| formula | case | method | remark | Δz(t = 17.38 fs) of the outgoing fragment [Å] | Δz(t = 38.41 fs) of the outgoing fragment [Å] | Δz(t = 80.35 fs) of the outgoing fragment [Å] | Δz(t = 148.12 fs) of the outgoing fragment [Å] | Δz(t = 271.34 fs) of the outgoing fragment [Å] | Δz(t = 501.87 fs) of the outgoing fragment [Å] |
|---|---|---|---|---|---|---|---|---|---|
| Si(100)-(2×1), with one Cl on each dimer atom | recoil ejection of SiCl from the surface, kick 50° from the outward normal at a random open azimuth to the group SiCl as a whole, which has 3 Si-Si bonds to the surface and whose Si lies 1.94 Å below the highest atom, 1.18 nm² cell at 0 K, one trajectory after a recoil of 8.587 eV, the departing fragment being the kicked atoms with any ligands that hung on them, less any that have broken away | r2SCAN molecular dynamics | may be off, as the trajectory didn't conserve energy well | 0.54 | 1.01 | 1.52 | 2.01 | 2.52 | 3.01 |